crystal; symmetry; case; method; remark; vertical emission energy if radiative (electron capture at charge +2) [eV]; vertical photoionization energy (electron release from charge +1) [eV]; vertical emission energy if radiative (hole capture at charge +1) [eV]; vertical photoionization energy (hole release from charge +2) [eV]
zinc blende ZnS; F4̄3m, #216; S vacancy, net spin moment: 0 μB for charge +2, 1 μB for charge +1; HISS; "one charge is never the lowest (negative U); such values missed their lab check"; 0.57; 2.58; 1.34; 3.35
diamond cubic elemental silicon; -; complex of S at a substitutional site and Se at a substitutional site, net spin moment: 0 μB for charge +2, 1 μB for charge +1; DFT-r2SCAN; such energies were too low in their lab check; 0.33; 0.37; 0.41; 0.45